First-principles data

MgRu6P4 (P-6m2, No. 187); r2SCAN; resistivity times mean free path along worst axis 26.7 ×10⁻¹⁶ Ω m²
Ni2Pt (Immm); r2SCAN; resistivity times mean free path along worst axis 6.60 ×10⁻¹⁶ Ω m²; spin polarisation of current 21 %
Ti5WC6 (C2/m, No. 12); r2SCAN; resistivity times mean free path along worst axis 13.8 ×10⁻¹⁶ Ω m²
Pd2CuZn (P4/mmm, No. 123); r2SCAN; resistivity times mean free path along worst axis 16.7 ×10⁻¹⁶ Ω m²